DFT results

We ran r2SCAN on RuGa3 (P4_2/mnm) and found that its shear modulus is 71 GPa and its Young's modulus is 178 GPa.
When YBe3O3F3 (R3) is calculated with r2SCAN, the formation energy is -3.38 eV per atom.
Experiment gives MoS2 (P63/mmc) a formation enthalpy of -275.31 kJ/mol (298 K). When 3R-MoS2 is calculated with HSE06+D3, the formation energy is -0.97 eV per atom.
When RaAu (Pm-3m) is calculated with r2SCAN, the net magnetic moment is 0.00 μB per atom.
When AgCd2GaTe4 (I-42m) (temperature: 300, bands: hse06, carriers: electrons, doping: 19) is calculated with strained cells' stresses (r2SCAN+rVV10), the longitudinal modulus, as AMSET was given it is 66 GPa.
We ran r2SCAN on NiAs-type PtSb (10-11) (P6_3/mmc) and found that its work function is 4.82 eV.
When Y3InTe6 (I4_1/amd) is calculated with r2SCAN, the formation energy is -1.34 eV per atom.
We ran r2SCAN+rVV10 on HfSn2Se4 (Pbam) and found that its net magnetic moment is 0.00 μB per atom.
We ran r2SCAN on Na2Pt3Sb (10-17) (R-3m) and found that its work function is 3.86 eV.
We ran r2SCAN on B22P3S4 (P-3m1) and found that its bulk modulus is 74 GPa.
When LuBeF5 (Pnma) is calculated with PBE0, of the electrons alone, at long wavelengths, the birefringence is 0.027 and the refractive index is 1.434.
When Mg6GaGe2 (P-62m) is calculated with r2SCAN, the density is 3.34 g/cm³, the energy above competing phases is 81 meV/atom, the cohesive energy is 2.52 eV/atom and the states at Fermi level is 0.21 per eV per atom.